First-principles data

| compound | case | method | remark | shortest O-H···N hydrogen bond length, from surface H to acceptor N [Å] | largest Si-N bond length change, adsorbed minus free molecule [Å] | largest C-N bond length change, adsorbed minus free molecule [Å] | largest Δr(C–C) upon adsorption [Å] |
|---|---|---|---|---|---|---|---|
| trimethyl(pyrrolidino)silane adsorbed on amorphous SiO2 with 4.1 OH per nm² | 0.69 intact molecules per nm² | r²SCAN+rVV10 | one small patch, and a learned potential made the glass; the surface is metastable, as it has a lower form; at best metastable, as a reacted form is lower in r2SCAN+rVV10 | 1.51 | 0.051 | 0.037 | 0.013 |